DFT results

| Formula | Space group | Functional | Weiss constant θ [K] |
|---|---|---|---|
| cubic AgLiK2F6 | Fm-3m | r²SCAN | -74 |